Calculations on hexagonal Mn5Ge3(0001)/hexagonal indium nitride (0001)B, coincidence cell 2 with r2SCAN+rVV10 yield a shortest interatomic distance across the interface of 1.91 Å and an interfacial dipole of -1.54 eV.

Calculations on Fm-3m Ac(111) on Fd-3m Si(111) with r2SCAN+rVV10 yield a shortest interatomic distance across the interface of 3.25 Å and an interfacial dipole of -1.47 eV.

Calculations on cubic zinc telluride (110)/hexagonal chromium disilicide (10-10) with r2SCAN+rVV10 yield a shortest interatomic distance across the interface of 2.48 Å.

With r2SCAN+rVV10, we obtain for tetragonal Sr2Nb5O9(001)/cubic strontium oxide (100) a shortest interatomic distance across the interface of 2.36 Å and an interfacial dipole of 1.41 eV.